Computed values

Q: What does HSE06-D3(BJ)//r2SCAN+rVV10 give for the reaction Al(C2H5)* + 2 F* → Al vacancy + AlF2(C2H5)(g) at a top Al atom (originally bonded to 5 F) on α-AlF3(11-20) (1.39 nm² cell) (remark: not checked against measurements)?
A: The etch product desorption energy is 3.90 eV.